Calculations on Si4Ge3Sn (P3m1) with SCAN yield a mean atomic volume of 22.7 Å^3/atom.

Calculations on CuAu-ordered GaAlN2 (P-4m2) (at 4 GPa) with GGA-PBEsol yield a min. optical phonon freq. at Γ (imag. as negative) of 252.2 1/cm, a lattice thermal conductivity (κ_xx + κ_yy + κ_zz)/3 at 300 K of 149.6 W/mK, a κ_L perpendicular to c at 300 K of 163.8 W/mK, a lattice thermal conductivity parallel to c (300 K) of 121.4 W/mK and an isotropic average of the lattice thermal conductivity tensor at 300 K in the absence of isotopic disorder of 161.2 W/mK.

With GGA-PBEsol, we obtain for tetragonal Hf4CN3 (#123) a bulk resistivity at room temperature of 13.4 micro-ohm cm.

Calculations on Y2SiBr2 (R-3m) with rVV10 yield a G_Hill of 17.05 GPa, an E_VRH of 43.11 GPa, an elastic modulus C11 of 73.11 GPa, an elastic modulus C12 of 20.94 GPa, an elastic modulus C13 of 15.18 GPa and an elastic modulus C33 of 39.23 GPa.

With PBEsol+SOC, we obtain for tetragonal Sr2MgBN3 (#123) a CBM effective mass of 0.17 m₀.

With PET-MAD-S 1.6 (machine-learned potential), we obtain for tetragonal BaLa2ZnTe5 (#140) a G_Hill of 20.07 GPa, an E_VRH of 51.59 GPa, an elastic modulus C11 of 63.32 GPa, an elastic modulus C12 of 27.03 GPa, an elastic modulus C13 of 27.37 GPa and an elastic modulus C33 of 70.46 GPa.

With rev-vdW-DF2, we obtain for trigonal BTe (#164) (remark: doubtful: two programs disagree under rev-vdW-DF2) a lattice thermal conductivity parallel to c (300 K) of 2.761 W/mK and an isotropic average of the lattice thermal conductivity tensor at 300 K in the absence of isotopic disorder of 61.01 W/mK.

With HSE06, we obtain for monoclinic ordered Cd0.2Zn0.8Se0.8Te0.2 (#8) (remark: without LO-TO splitting) a top zone-centre optical mode of 218 1/cm.

Calculations on Mg4SeTe3 (R3m) (-0.8% biaxial strain in the (0001) plane) with GW (G0W0@r2SCAN) yield a computed bandgap of 3.48 eV.

With vdW-DF2, we obtain for tetragonal BaCu2As2 (#123) an average DOS within approximately ±0.2 eV of the Fermi level of 0.464 states/eV per atom.

With HSE06, we obtain for TaW2MoP4 (P-6m2) an average DOS within approximately ±0.2 eV of the Fermi level of 0.332 states/eV per atom.

Calculations on ScHfIrAg (F-43m) with mBEEF yield an enthalpy of formation of -0.60 eV per atom.

Calculations on B1 beryllium telluride with LDA yield an average DOS within approximately ±0.2 eV of the Fermi level of 0.303 states/eV per atom, a mean Fermi velocity ⟨v_F⟩ of 7.058 10⁵ m/s and a relative energy vs. the sphalerite-type polymorph of 464.9 meV/atom.

Calculations on tetragonal ordered LuSi0.5Ge0.5S (#115) with MACE-MPA-0 (machine-learned potential) yield a highest Gamma-point phonon wavenumber of the calculated cell of 286.5 1/cm and an energy relative to the composition-weighted average of LuGeS and LuSiS in their P4/nmm forms of -0.842 meV/atom.

Calculations on tetragonal W2MoPt (#123) with GGA-PBEsol yield a mean atomic volume of 15.3 Å^3/atom.

Calculations on delta′-niobium mononitride (#194) (under uniaxial strain of -1.5% in the [1-100] direction) with TPSS yield an average DOS within approximately ±0.2 eV of the Fermi level of 0.195 states/eV per atom and a mean Fermi velocity ⟨v_F⟩ of 4.370 10⁵ m/s.